Computed values

* dissociative attachment process e + MoClBr4 → Br⁻ + MoClBr3 in the gas phase: PBE0-D3(BJ)//ωB97X-D3(BJ) (remark: not checked against measurements) reaction threshold energy from thermochemistry at 0 K -2.00 eV
* individual Cu adatom on Ru(0001) in the presence of 0.25 ML of coadsorbed S: transition-state theory on r2SCAN+rVV10 (remark: not checked against measurements; the added element's arrangement is assumed) hopping rate per path in the easiest direction at 25 °C 1.3e+08 s⁻¹, hopping rate per path in the easiest direction at 100 °C 8.2e+08 s⁻¹, hopping rate per path in the easiest direction at 250 °C 6.7e+09 s⁻¹, hopping rate per path in the easiest direction at 400 °C 2.1e+10 s⁻¹
* atomic Cl adsorbed on Si-terminated NiSi2(111) precovered with 3.3 (EtCp) per nm², simulation cell of 1.54 nm² in the surface plane: rev-vdW-DF2 (remark: this method missed its lab check on clean surfaces; the layer rearranges into a lower form than its reference; the search may have missed a lower arrangement of the layer) adsorption energy E_ads (negative = bound) -3.21 eV
* monoclinic hafnium oxide in P2_1/c, monoclinic, B_O defect, 4e Wyckoff site with mixed coordination by hafnium (3) and oxygen (1), ⟨d⟩ = 2.19 Å over all neighbours: DD-RSH-CAM charge-state transition level (3+/+) referenced to the VBM 4.41 eV, charge-state transition level (3+/+) under the CBM 2.37 eV, charge-state transition level (-/3-) referenced to the VBM 5.56 eV, charge-state transition level (-/3-) under the CBM 1.23 eV
* the gas-phase dissociative electron attachment e⁻ + IrCp(py) → IrCp⁻ + pyridine, py: pyridine: PBE0-D3(BJ)//ωB97X-D3(BJ) (remark: not checked against measurements) reaction threshold energy from thermochemistry at 0 K 2.51 eV
* AlMe2Cl adsorbed on diamond(111), with one H on each top C atom, associative (non-dissociative) adsorption at 1.14 nm⁻²: rev-vdW-DF2//r2SCAN+rVV10 (remark: not checked against measurements; counts from the monomer, though the vapour can be largely dimers) adsorption energy (negative if bound) -0.40 eV
* loss of one H atom from adsorbed HCOOH to the Rh(111) surface, leaving COOH* and H*, at a CO precoverage of 6.0 per nm², simulation cell of 1.01 nm² in the surface plane: harmonic transition-state theory on r2SCAN+rVV10//rev-vdW-DF2 (remark: the same calculation in rev-vdW-DF2 missed its lab check on clean surfaces' barriers; the slab's lower magnetic state isn't used) log₁₀ of the forward rate constant kf (s⁻¹) at 200 °C 7.6, log₁₀ of the forward rate constant kf (s⁻¹) at 300 °C 8.3, log₁₀ of the forward rate constant kf (s⁻¹) at 400 °C 8.8, log10 of the site-normalized backward rate constant in s⁻¹ at unit coverages, 300 °C 3.8
* amorphous SiO2 with 4.1 OH per nm², etch step (*O)2Si(OH)2 + H2O(g) → (*O)Si(OH)3 + *OH (H2O breaking the Si-O back bond, with a neighbouring group of the surface as the proton's relay; once the site has reacted with 1 H2O), at the Si that starts bonded to O at 1.62, O at 1.63, O at 1.63 and O at 1.64 Å, whose 1.64 Å bond breaks, 1.45 nm² cell: rev-vdW-DF2//r2SCAN+rVV10 (remark: not checked against measurements; one patch of a glass that a learned potential made; one site of one small amorphous model; the surface is metastable, as it has a lower form) energy of adsorption before reaction (negative = favourable) -0.74 eV, ΔE (separated reactants → product) -0.21 eV, reaction energy ΔE at the best site identified (product minus isolated reactants) -0.55 eV
* amorphous InGaZnO4 of low density (4.75 g/cm³), O atom (bonded to 1 In and 2 Ga; 2.80 Å from the defect) at an O vacancy holding one H (charge +1; as H on metal; the missing O was bonded to 1 In, 1 Ga and 1 Zn; nearest metals Zn at 1.8 Å, Ga at 2.2 Å, In at 2.2 Å, Ga at 3.2 Å and Zn at 3.7 Å): r²SCAN (remark: not checked against measurements; a learned potential made the glass; without the cell's charged background, about 0.2 eV higher per unit of positive charge; with the core hole its sign may differ) initial-state contribution to the O 1s binding energy shift from the average over O atoms in the defect-free film 0.39 eV, initial-state chemical shift of the O 1s XPS binding energy from the same atom's defect-free value 0.29 eV
* added Rh atom in a-Ta50N32O18, optimized from starting points in the largest free-volume pockets, avg. over sites: r²SCAN (remark: not checked against measurements; a learned potential made the glass; the glass settled further at some sites) E_sol vs. bulk Rh -0.16 eV
* near-interfacial V_O defect with one H atom added, a-HfO2 on a-InGa3Zn2O8, 2.0 Å from interface 1 on the amorphous HfO2 side: r²SCAN (remark: one site in one model; shallow levels aren't counted; the passivant doesn't stay bonded at the defect; includes a wider rearrangement of the stack) equilibrium charge state over the entire bandgap of amorphous InGa3Zn2O8 3 e
* reaction WO2Cl2* + H* → WO2Cl* + HCl* on the W(110) surface: harmonic transition-state theory on optB88-vdW//rev-vdW-DF2 (remark: the same calculation in rev-vdW-DF2 missed its lab check on barriers; a pose with a barely broken bond is lower; probably too high; no saddle, and the path may rise further) log10 of the forward reaction rate per site in s⁻¹ at unit coverages and 200 °C -7.5, log10 of the forward reaction rate per site in s⁻¹ at unit coverages and 300 °C -3.5, log10 of the forward reaction rate per site in s⁻¹ at unit coverages and 400 °C -0.7
* supported Co_4 cluster on a single layer of MoSe2, minimum-energy configuration found, non-reacted with the surface: rev-vdW-DF2 (remark: the same calculation in r2SCAN+rVV10 missed its lab check; rests on an intact structure that is metastable against reacting with the surface) cluster binding energy per atom vs. separated adatoms on the surface (positive = bound) 0.66 eV, detachment energy of one atom to an isolated adatom 1.29 eV, energy per atom above the bulk-metal reference 2.18 eV, per-atom atomisation energy of the adsorbed cluster into gas-phase atoms, leaving the clean slab 2.99 eV, energy to split into supported clusters of 2 and 2 atoms 1.25 eV
* surface reaction C2H4_ads → CH2CH_ads + H_ads on Ir(111) with 3.9 × 10¹⁴ cm⁻² of preadsorbed C, simulation cell of 1.03 nm² in the surface plane: optB88-vdW//rev-vdW-DF2 (remark: the same calculation in rev-vdW-DF2 missed its lab check on clean surfaces' barriers; the search may have missed a lower arrangement of the layer) activation energy from the adsorbed reactant 0.58 eV, coverage-induced shift of the transition-state energy from its clean-surface value, both relative to the gas phase 0.42 eV
* free-standing (001) slab of polar orthorhombic (Pca21) Hf0.5Zr0.5O2 with 6 cation layers, polar axis c, Hf and Zr in alternate planes, 1×2 cell, with 2 × (OH⁻ added on the positive face and H⁺ added on the negative face), doped with 1 Ge for Hf per 53 Å² cell, dopants in the outermost cation layer at the polarization's negative face: r2SCAN+rVV10 (remark: not checked against measurements; includes a lasting rearrangement of the host; sensitive to the arrangement of H; the k-mesh can miss a band edge) ionisation energy of the positively polarised face 6.79 eV, IE of the P⁻ face 7.12 eV, electron affinity (positive polarization face) 2.64 eV, depth of the conduction band minimum below the vacuum level of the negative polar face 2.97 eV, computed energy band gap (counting any surface states) 4.15 eV
* bilayer of a-Al2O3 on top of a-InGaZn4O7, O atom (bonded to 1 H at 0.97 Å and 3 Al at 1.91 to 1.98 Å; bonded to the added H; 1.8 Å into the amorphous Al2O3 from the interface) at interstitial H (charge +1; 1.1 Å into the amorphous Al2O3 from the interface) in a stack: PBEsol ΔSCF on HSE06 geometries (remark: atoms' shifts narrowly missed their lab check; one small model of the interface) O 1s CLS vs. the same atom with the defect absent 3.00 eV, initial-state O 1s binding energy shift relative to the same atom in the defect-free structure 2.63 eV, final-state term of ΔEB(O 1s) relative to the same atom in the defect-free model 0.37 eV
* clean Cu(111) surface, reaction [C5H4N]* + HfCp(NMe2)3 → NMe2* + [C5H4N]Hf(C5H5)(NMe2)2* (HfCp(NMe2)3 = (cyclopentadienyl)tris(dimethylamido)hafnium) at a full inhibitor layer of pyridine (bound by pyridine → C5H4N* + ½ H2; 4.7 per nm²), 1.48 nm² periodic slab, gas held at 10 Pa: transition-state theory on rev-vdW-DF2//r2SCAN+rVV10 (remark: not checked against measurements; from a constrained structure, not a true saddle; with estimated vibrations) log10 k_fwd (k_fwd in s⁻¹, adsorbed reactant) at 250 °C -41.0
* amorphous 2:1:1 indium-gallium-zinc oxide, O atom (bonded to 2 In and 1 Ga; to 3 In and 1 Ga without the defect; 3.72 Å from the defect) at an O vacancy (charge +2; the missing O was bonded to 3 In and 1 Zn; nearest metals Zn at 2.1 Å, In at 2.2 Å, In at 2.8 Å, In at 2.9 Å and Ga at 3.1 Å): r²SCAN (remark: not checked against measurements; a learned potential made the glass; includes a lasting rearrangement of the glass; without the cell's charged background, about 0.2 eV higher per unit of positive charge; with the core hole its sign may differ) initial-state contribution to the O 1s binding energy shift from the average over O atoms in the defect-free film 0.25 eV, initial-state chemical shift of the O 1s XPS binding energy from the same atom's defect-free value -0.03 eV
* reaction Al(CH3CH(CH2)CH3)3* → Al(CH3CH(CH2)CH3)2* + CH3CH(CH2)CH3* on Al-terminated θ-CuAl2(001) precovered with 15.9 Al per nm², simulation cell of 1.83 nm² in the surface plane: harmonic transition-state theory on r2SCAN+rVV10//rev-vdW-DF2 (remark: the same calculation in rev-vdW-DF2 missed its lab check on clean surfaces' barriers; the surface itself rearranges; a bond is so stretched that an adsorbate may be little more than its pieces; an adsorbed state may be short-lived; no saddle was found on the path; may be too fast, as any rise to the separated fragments isn't counted) log₁₀ of the forward rate constant kf (s⁻¹) at 200 °C 12.8, log₁₀ of the forward rate constant kf (s⁻¹) at 300 °C 13.0, log₁₀ of the forward rate constant kf (s⁻¹) at 400 °C 13.1
* amorphous 1:1:2 indium-gallium-zinc oxide, Zn atom (neighbours O at 1.89, 2.04 and 2.09 Å; nearest metal Zn at 2.56 Å; 2.07 Å from the defect) at an O vacancy (charge +1; the missing O was bonded to 1 In, 1 Ga and 2 Zn; nearest metals Zn at 1.8 Å, Zn at 2.1 Å, In at 2.1 Å, Ga at 2.4 Å and Zn at 3.5 Å): HSE06 on r2SCAN geometries (remark: a learned potential made the glass; it may ionize in a larger cell; this form is never the stable one in HSE06) local s spin magnetization inside the PAW sphere 0.049 electrons, α minus β p-electron population in the atom's PAW sphere 0.050 electrons, d-orbital spin population in the atom's PAW sphere 0.012 electrons
* splitting of CH3NH* into co-products CH3* and NH* on the (0001) face of cobalt: harmonic transition-state theory on rev-vdW-DF2 (remark: this method missed its lab check on barriers) log₁₀ of the forward rate constant kf (s⁻¹) at 200 °C 1.6, log₁₀ of the forward rate constant kf (s⁻¹) at 300 °C 3.6, log₁₀ of the forward rate constant kf (s⁻¹) at 400 °C 5.1, log10 of the site-normalized backward rate constant in s⁻¹ at unit coverages, 300 °C -2.6
* perovskite (SrTiO3)_4 containing 1 substitutional Ba at Sr positions, (111) film biaxially strained by -2%, Pm structure: PBEsol (remark: not checked against measurements; for one orientation of the dopants) strain energy with respect to the stress-free structure 52.6 meV per formula unit, mean biaxial stress (negative if compressive) -7.4 GPa
* AlCl2F(ads) on NiAl(110) with Al/Ni termination: detailed balance with unit sticking on rev-vdW-DF2 (remark: this method missed its lab check on binding energies) log10(kd/s⁻¹) for desorption at 200 °C -1.2, log10(kd/s⁻¹) for desorption at 300 °C 1.9, log10(kd/s⁻¹) for desorption at 400 °C 4.1
* amorphous Si3N4 with surface densities of 4.3 NH2 and 4.3 NH per nm², reaction CF3COOH → C2O2F3* + H*, lateral cell area: 1.16 nm²: r2SCAN+rVV10 (remark: its edge-sharing tetrahedra may be unusually reactive; one patch of a glass that a learned potential made; the slab has a lower form) length of the new H-N bond in the product 1.07 Å
* Si0.5Ge0.5(100)-(2×1), with one Cl on each dimer atom, after adsorbing 3.3 O per nm², reaction O(g) → O(surface), 1.23 nm² cell: rev-vdW-DF2//r2SCAN+rVV10 (remark: r2SCAN+rVV10 missed its lab check on metals; a rebuilt layer, which a real surface needn't reach; one random arrangement of the alloy) cumulative average reaction energy up to this coverage, starting from zero -6.71 eV
* clean GaAs(001)-β2(2×4), reaction PH2C(CH3)3(g) → PHC(CH3)3* + H* (dissociative adsorption; PHC(CH3)3 goes to the Ga atom and H to the As atom) at a threefold atom at the trench's edge and the dimer atom that it bears (bare Ga and bare As), 2.55 nm² cell: ωB97M-V//r2SCAN+rVV10 (remark: r2SCAN+rVV10 missed its lab check on barriers) activation energy from the adsorbed state 1.63 eV, transition-state energy relative to the separated reactants 0.24 eV, activation energy for the back reaction 1.03 eV
* B3 aluminum phosphide, Sb_Al defect: HSE06 charge-state transition level (2+/+) referenced to the VBM 1.27 eV, charge-state transition level (2+/+) under the CBM 1.01 eV, charge-state transition level (+/0) referenced to the VBM 1.68 eV, charge-state transition level (+/0) under the CBM 0.60 eV
* YF3(010) surface, reaction YCl2* + F* + SiCl4(g) → YCl3* + SiFCl3(g) at a top Y atom (originally bonded to 8 F), lateral cell area of 1.66 nm²: r2SCAN+rVV10 (remark: not checked against measurements) energy of reaction for ligand uptake -0.40 eV
* stepped 4H-SiC(000-1) surface with bilayer steps, H-terminated except at the reaction site, reaction GeH4(g) → GeH3* + H* (dissociative adsorption) at two neighbouring atoms of a step's edge (bare Si and bare Si), 2.62 nm² slab cell: transition-state theory on rev-vdW-DF2//r2SCAN+rVV10 (remark: r2SCAN+rVV10 missed its lab check on barriers; a barrierless path may exist; a spin crossing wasn't calculated; a structure isn't fully relaxed; its electronic state is in doubt) log10(rate/s⁻¹) per free site from the gas at 1 Torr, 1100 °C 4.3, log10(rate/s⁻¹) per free site from the gas at 1 Torr, 1350 °C 4.2, log10(rate/s⁻¹) per free site from the gas at 1 Torr, 1600 °C 4.2
* hydrogenated amorphous silicon nitride (SiN:H) with 20% H (modelled as Si44N62H26), reaction Si-N + CH3OH → Si-OCH3 + H-N of one molecule with one Si-N bond, at one 1.74 Å bond picked as typical, with the attacked Si bonded to 1 H and 3 N, and the leaving N to 3 Si at angles of 111° and 126° to the bond, in the product: r2SCAN+rVV10 (remark: the glass is a bond-switching model; the attacked bond doesn't fully break) distance of the departing nitrogen atom from the attacked silicon atom 1.90 Å, distance between the attacked Si and the O of the molecule 1.84 Å, distance d(O–H) between the molecule's O and the H being transferred 1.87 Å, N(leaving)–H(transferred) distance 1.03 Å
* gas-phase reaction cyclo[C(CH3)CH2CH2CH2CH2CH] → cyclo[C(CH3)CCHCH2CH2CH2] + H2: rev-vdW-DF2//PBE0-D3(BJ) (remark: not checked against measurements) molar enthalpy of reaction at 298 K 263.2 kJ mol⁻¹
* Si–N bond cleavage in Si(NH2)2(OH)-N(SiH3)2 (silicon nitride cluster model) via acid hydrolysis with aqueous H3O⁺, plus 3 explicit H2O, etchant conc. 1 M, proceeding associatively on a path other than the lowest found: PBE0-D3(BJ)/SMD//B3LYP-D4 (remark: this method missed its lab check; ωB97M-V's Si-N barriers are far below those from measured etch rates) effective activation Gibbs energy at 25 °C (maximum rise above the lowest preceding minimum, reactants included) 76.4 kJ mol⁻¹